Calculated properties

Compound  Symmetry  Theory  Remark  ΔH_f [eV/atom]
SnSbO2Cl  Cmcm  PBEsol  -  -1.33
La7NdRh2Ag6  Fmm2  PET-OMat-S (machine-learned potential)  -  -0.39
NbTi2SiC4  Pm  PBEsol  doubtful: the cells may differ in a second way, such as a distortion that only some of them made, so their differences needn't come from the stated change  -0.10
InAl4P5  Cm  AM05  doubtful: it includes the strain energy of another functional's geometry  -0.46
Ti5In2Sb  I4/mmm  PBEsol  -  -0.34
Sc2Pd2Ga  Immm  PBEsol  -  -0.83
HfZn3AlGa2  C2/m  PBEsol  -  -0.18
LaRhNiSnAs  P4/nmm  optPBE-vdW  doubtful: it includes the strain energy of another functional's geometry  -0.78